crystal  symmetry  system  theory  result
CuRbO2  Cmcm  -  r2SCAN  highest LO frequency of the IR-active modes 719 1/cm
BeO  P63/m  600 K  r2SCAN  lattice thermal conductivity κ_L 31 W/mK; monoisotopic lattice thermal conductivity 31 W/mK; lattice thermal conductivity including grain-boundary scattering (100 nm grains) 20 W/mK; lattice heat diffusivity 7.4 mm²/s; isochoric heat capacity Cv 4.22 MJ/(m³ K); heat-capacity-weighted phonon–phonon linewidth in per cent of frequency 2.5